Calculated properties

Calculations on monoclinic Al11MnSr in C2/m, No. 12 with r2SCAN yield an average volume per atom of 17.5 Å^3/atom. Calculations on monoclinic Ca2SrTeO6 in P2_1/c, No. 14 with r²SCAN with spin–orbit coupling yield a magnitude of the valence-band spin splitting of 0.00 meV, an α (VB spin splitting) of 0.00 eV Å, a conduction-band spin splitting of 0.00 meV and a conduction band spin splitting parameter α_c of 0.00 eV Å. Calculations on the 119Sn Mössbauer spectrum of Y3AuAl3Sn2 in P-62m with r2SCAN yield a chemical isomer shift of tin relative to SnO2 or CaSnO3 of 1.80 mm/s, a quadrupole splitting (QS) at the Sn site of 1.31 mm/s, a principal EFG component V_zz at the Sn site of -15.8 ×10²¹ V/m² and a η_Q(Sn) of 0.00. Calculations on Sr2SeS in P4/mmm with r²SCAN+rVV10 yield an average electron effective mass of 0.41 m_0.